Computed values

GaAs, pair made of Ga on the As site and a B atom occupying a Ga lattice site, q = +1, S = 1/2, approximate Cs symmetry / HSE06 hybrid DFT (remark: probably depends on the cell's size) / net spin on all the As atoms: 0.39 electrons / net spin on all the B atoms: -0.01 electrons / net spin on all the Ga atoms: 0.61 electrons